Simulation summary

The (100) surface of AgIBr2 (space group C2/m) (11.0 Å film) was studied in sX-LDA, where its ionization energy equals 6.54 eV.

Within r2SCAN+SOC, a Ti substitutional on Zr (TiZr) in intermetallic Zr2Ni2Au (space group P4/mbm) (1 in 12) is found to have a density of states within about 0.4 eV of the Fermi level of 0.662 states/eV per atom.